| crystal | symmetry | functional | remark | energy relative to the composition-weighted average of MgAgSe2O6 and MgAgS2O6 in their C2/m forms [meV atom⁻¹] |
|---|---|---|---|---|
| MgAgSeSO6 | Cm | DFT-r2SCAN | doubtful: the cell and its end members may not have kept one structure | 37.15 |